Calculated properties

| formula | symmetry | functional | remark | formation energy per atom [eV/atom] | experimental value |
|---|---|---|---|---|---|
| GePb3C3Sn | Pmm2, orthorhombic | rSCAN | - | 1.1 | - |
| LaYAl2O6 | I-42m, tetragonal | GGA-PBE | doubtful: it includes the strain energy of another functional's geometry | -3.2 | - |
| CaGeF4 | P4/nmm, tetragonal | PBE+D3(BJ) | - | -3.0 | - |
| PbWO4 | I41/amd, tetragonal | r²SCAN | - | -2.0 | PbWO4 (stolzite, I41/a): formation enthalpy = -1.938 eV/atom |
| In3P2Sb | P3m1, trigonal | PET-OMat-S (machine-learned potential) | - | -0.1 | - |
| HfRuPtSi2 | I-4m2 | GGA-PBE | - | -0.8 | - |
| B2NSb | R3m, rhombohedral | GGA-PBE | doubtful: it includes the strain energy of another functional's geometry | 0.8 | - |
| Ni2Cu3Al3 | P-6m2, hexagonal | PET-OMat-S (machine-learned potential) | - | -0.3 | - |
| B2 ScCd | Pm-3m | r²SCAN | - | -0.3 | - |
| MgAl2CGe | P3m1, trigonal | WC | doubtful: it includes the strain energy of another functional's geometry | 0.1 | - |
| Tl2Te5 | I4/m, tetragonal | GGA-PBE | - | 0.0 | - |
| WVP2Br2 | P-6m2, hexagonal | rev-vdW-DF2 | doubtful | -0.3 | - |